formula & symmetry & theory & ΔH$_{mix}$ relative to CdHg$_{3}$S$_{2}$TeSe (Imm2) and ZnHg$_{3}$S$_{2}$TeSe (Imm2) [meV/atom] \\
\hline
ordered Zn$_{0.125}$Cd$_{0.125}$Hg$_{0.75}$S$_{0.5}$Te$_{0.25}$Se$_{0.25}$ & Cm, #8 & N12 & 0.550 \\